ilmenite-type CoMnO3 | r²SCAN+rVV10 | maximum local spin moment: 2.590 μ_B
NiCu5 (space group Amm2), (010) surface, 5.0 Å film | DFT-HSE06 | electron work function: 4.13 eV
AgCu2AsS4 (space group I-42m, No. 121), neutral point defect S_{As}, 40-atom simulation cell | r²SCAN+D4 | net μ_spin per cell: 1 μ_B | maximum local spin moment: 0.110 μ_B
Mg2Zn5Te7 (space group Imm2), neutral Zn vacancy (site 2 of 3), 28-atom cell, from the pure elements | DFT-PBEsol (remark: doubtful) | defect formation energy: 2.44 eV
OsAl2 (space group I4/mmm), (001) surface, 4.1 Å film | DFT (LDA) (remark: doubtful: it includes the strain energy of another functional's geometry) | surface formation energy: 2.17 J/m^2
Ir2CoZn (space group R3m) | BEEF-vdW | electronic DOS in a window of about ±0.2 eV centered on the Fermi energy: 0.851 states/eV per atom | avg. Fermi velocity v_F: 3.428 10⁵ m/s | spin polarization ratio near the Fermi energy: -25.34 % | maximum local spin moment: 1.739 μ_B
TaAu2Cu (space group P4/mmm) | PET-OMat-S (machine-learned potential) | bulk modulus: 154 GPa
cadmium lead sulfide CdPb5S6 (space group C2/m, No. 12) | PET-OMat-S (machine-learned potential) | transverse acoustic velocity v_T in polycrystalline form: 1.748 km/s | Debye temperature Θ_D from the average sound velocity: 196.6 K
calcium platinum gold nitride Ca2PtAuN (space group P4/mmm, No. 123), neutral point defect V_{Pt}, 30-atom simulation cell, with respect to the elemental phases | r²SCAN+SOC | defect formation energy: 1.98 eV
intermetallic MgRh2In (space group Fm-3m, No. 225), point defect Ag_{Mg}, with 25% silver | DFT-PBEsol | electronic DOS in a window of about ±0.4 eV centered on the Fermi energy: 0.543 states/eV per atom
yttrium disulfide (space group C2/m, No. 12), point defect Zr_{Y}, 1 out of 8 | DFT-r2SCAN | lattice parameter a: 8.837 Å | unit cell dimension b: 4.230 Å | c: 7.280 Å | average distance from the dopant site to its 7 nearest neighbors: 2.703 Å | change in average atomic volume: -1.812 %
niobium vanadium telluride NbV3Te8 (space group R-3m, No. 166), two-dimensional structure, 1-layer-thick film | r²SCAN+D3(BJ) (remark: doubtful: the cells may differ in a second way, such as a distortion that only some of them made, so their differences needn't come from the stated change) | electron work function: 4.84 eV
chromium tantalum carbide Cr2Ta2C3 (space group C2/m, No. 12), (0 0 1) surface, 9.7-Å-thick slab | DFT (LDA) (remark: doubtful: it includes the strain energy of another functional's geometry) | surface formation energy: 2.86 J/m^2
Al3As2Sb (1 0 0) (space group Pmn21, No. 31), 12.4-Å-thick slab | r²SCAN+rVV10 | ionization energy: 5.45 eV
HgZn3S3Se (space group R3m, No. 160), neutral point defect V_{Se} (next to 4 Zn), 48-atom simulation cell, with respect to the elemental phases | PET-OMat-S+D3(BJ) (machine-learned potential) | defect formation energy: 3.47 eV
Cs3SnPSe7 (space group P-1, No. 2), neutral point defect V_{Se} (site 4 of 7), 24-atom simulation cell, with respect to the elemental phases | DFT (LDA) (remark: doubtful: it includes the strain energy of another functional's geometry) | defect formation energy: 0.71 eV
titanium tantalum niobium carbide TiTa2NbC4 (space group P4/mmm, No. 123) | DFT-PBEsol | formation energy from the elements: -0.77 eV per atom
LaCu10In (space group Pmmm), neutral Cu vacancy (site 2 of 5), 24-atom cell, from the pure elements | DFT-r2SCAN | defect formation energy: 1.30 eV
potassium calcium tin sulfide K2CaSn2S4 (space group C2/m, No. 12), (1 0 0) surface, 19.5-Å-thick slab | DFT-HSE06 | theoretical lowest direct bandgap: 1.741 eV
MnCr2GeSe6 (space group R3, No. 146), neutral point defect V_{Se} (site 2 of 2), 30-atom simulation cell, with respect to the elemental phases | DFT-PBEsol | defect formation energy: 2.08 eV
β-SeO2 (space group Pmc21) | DFT-HSE06 | theoretical largest gap near E_F: 5.182 eV | theoretical energy of the lowest unoccupied state relative to the highest occupied state: 5.182 eV
Sr2Cu2SbAs (space group Imma, No. 74) | mBEEF | electronic DOS in a window of about ±0.4 eV centered on the Fermi energy: 0.089 states/eV per atom
VRh8, (100) film, about 8 Å thick ({110} on the underlying cubic axes), with Ni for the outermost Rh | DFT-PBEsol | electron work function: 4.61 eV
intermetallic Ti2In5 (space group P4/mbm, No. 127), point defect Hf_{Ti}, 1 out of 8 | MS0 (remark: doubtful: it includes the strain energy of another functional's geometry) | substitution energy E_sub: 0.01 eV
intermetallic UPt (11-20) (space group R-3m, No. 166), 4.3-Å-thick slab | DFT-PBEsol | theoretical band-gap energy: 0.00 eV; vs measured: bulk UPt (phase not stated): band gap = 0 eV (a metal, no gap)
intermetallic TiTa5Pt2 (space group P-4m2, No. 115), neutral point defect Ta_{Ti}, 32-atom simulation cell | SCAN+rVV10 | electronic DOS in a window of about ±0.4 eV centered on the Fermi energy: 0.813 states/eV per atom
barium strontium chromium fluoride BaSr2CrF8 (space group P-1, No. 2) | MS1 (remark: doubtful: it includes the strain energy of another functional's geometry) | formation energy from the elements: -3.54 eV per atom
intermetallic Ti6CuZn (space group P4/mmm, No. 123), neutral point defect Cu_{Zn}, 32-atom simulation cell | DFT-r2SCAN | electronic DOS in a window of about ±0.4 eV centered on the Fermi energy: 1.298 states/eV per atom
intermetallic HfZrIr6 (space group P4/mmm, No. 123) | r²SCAN+SOC | electronic DOS in a window of about ±0.4 eV centered on the Fermi energy: 0.689 states/eV per atom
intermetallic CuAl4 (space group I4/mmm, No. 139) | DFT-r2SCAN | electronic DOS in a window of about ±0.4 eV centered on the Fermi energy: 0.296 states/eV per atom
intermetallic Be6NiZn (11-20) (space group R-3m, No. 166), 7.3-Å-thick slab | HSE12 (remark: doubtful: it includes the strain energy of another functional's geometry) | surface formation energy: 1.82 J/m^2
intermetallic Ta3Mo2 (space group I4/mmm, No. 139) | HSE12 | electronic DOS in a window of about ±0.4 eV centered on the Fermi energy: 0.697 states/eV per atom